rev-vdW-DF2 run on bare (110) surface of RuO2, ordered monolayer of the phosphonic acid C6H7O3P (R-PO(OH)2 → RPO3H* + H*, R = phenyl, H* on a surface anion), packing density 3.4 molecules/nm², 2 per supercell (remark: this kind of calculation missed its lab check; r2SCAN+rVV10's magnetism here may be an artefact; without spin, though the layer may be magnetic) finished: monolayer height, measured from the uncoated surface's highest atom to the molecules' highest atom with H omitted = 5.4 angstrom